Crystal  Case  Theory  Remark  Energy of the reversed state relative to the start, with the dopants left in place [meV per formula unit]  Spontaneous polarization (half the charge switched along c) [μC/cm²]
polar Pca2₁ phase of Hf0.5Zr0.5O2 with 3.12 cat.% Sc and F on 1.56% of anion sites  stress-free, one quasi-random Zr16Hf15ScO63F cell, uniform polarization reversal with the polar and spacer layers swapping roles  LDA  not checked against measurements  17.3  55.6
Pca2₁ HfO2 with Sc on 6.25% and Mo on 3.12% of the cation sites  stress-free, one quasi-random Hf29Sc2MoO64 cell, uniform polarization reversal with the polar and spacer layers swapping roles  r2SCAN+rVV10  not checked against measurements  1.8  53.9
Pca2₁ ZrO2 with Zn on 3.12% and Mo on 3.12% of the cation sites  stress-free, one quasi-random Zr30ZnMoO64 cell, uniform polarization reversal with the polar and spacer layers swapping roles  LDA  not checked against measurements  -1.0  55.6
polar Pca2₁ phase of Hf0.5Zr0.5O2 with 3.12 cat.% La and F on 1.56% of anion sites  stress-free, one quasi-random Zr16Hf15LaO63F cell, uniform polarization reversal with the polar and spacer layers swapping roles  r2SCAN  not checked against measurements  14.1  49.7
ZrO2:In (Pca2₁, 6.25% cation-site substitution, 1.56% of O sites vacant for charge balance)  (001) film at -2% biaxial strain, one quasi-random Zr30In2O63 cell, uniform polarization reversal with oxygen crossing the cation planes, through Pbcm  LDA  not checked against measurements  10.8  67.5
La-doped, O-deficient Pca2_1 HfO2 with La on 6.25% of cation sites and O vacancies on 1.56% (charge-compensating) plus 3.12% (uncompensated) of the O sites  stress-free, one quasi-random Hf30La2O61 cell, uniform polarization reversal with the polar and spacer layers swapping roles  LDA  not checked against measurements; an electronic state is unsure  29.6  54.5
Ti-substituted Pca2₁ HfO2, 6.25% of cation sites  (111) film at -2% biaxial strain, one quasi-random Hf30Ti2O64 cell, uniform polarization reversal through the tetragonal structure  r2SCAN  not checked against measurements  -2.0  56.1
Pca2₁ HfO2 with Y on 3.12% and P on 3.12% of the cation sites  stress-free, one quasi-random Hf30YPO64 cell, uniform polarization reversal through the tetragonal structure  PBEsol  not checked against measurements  0.6  47.3